{"formula": "Hg2Mg2SeTe3", "sg": "No. 6", "xc": "BLYP+D3", "E_form [eV atom⁻¹]": -0.6}
{"formula": "Ag8Au", "case": "(110) slab, film thickness ~12 Å, {100}-oriented with respect to the parent cubic axes, Cd in place of the outermost Ag", "xc": "vdW-DF2", "N(E) within ~0.2 eV of EF [states/eV per atom]": 0.305}
{"formula": "Fe3Ge", "sg": "Fm-3m", "case": "Mn substituting for Ge, 1 in 8", "xc": "PET-OMat-S (machine-learned potential)", "energy of substitution [eV]": 0.6}
{"formula": "Bi2O10Se3", "sg": "No. 15", "case": "lead incorporated on the bismuth sublattice (Pb_Bi), substitution level 1/4", "xc": "HSE06 hybrid DFT", "lattice constant a [Å]": 16.33, "lattice parameter b [Å]": 7.708, "lattice parameter c [Å]": 8.249, "⟨d⟩ from the doped site to its 7 NNs [Å]": 2.626, "volumetric strain based on volume per atom [%]": 2.377}
{"formula": "Cu4Ni4Pt", "sg": "No. 139", "case": "(100) surface plane, 7.6 Å thick", "xc": "EAM (force field)", "surface formation energy [J/m2]": 2.0}
{"formula": "C2N5Zr7", "sg": "No. 2", "case": "neutral nitrogen-on-carbon antisite (N_C), 28-atom simulation cell", "xc": "r2SCAN+SOC", "N(E) within ~0.4 eV of EF [states/eV per atom]": 0.293}
{"formula": "CLa3Tl", "sg": "No. 221", "case": "neutral lanthanum self-interstitial (La_i), 35-atom simulation cell", "xc": "r2SCAN meta-GGA", "N(E) within ~0.4 eV of EF [states/eV per atom]": 0.554}
{"formula": "GaIn3Zn4Zr8", "sg": "No. 71", "xc": "MACE-MPA-0 (machine-learned potential)", "polycrystalline shear modulus in the Voigt-Reuss-Hill approximation [GPa]": 42.05, "polycrystalline Young's modulus (Hill) [GPa]": 109.4, "max. Γ phonon freq. (computed cell) [1/cm]": 205.2, "Poisson's ratio (Hill)": 0.300, "vL (polycrystal) [km/s]": 4.491, "polycrystalline shear wave velocity [km/s]": 2.399}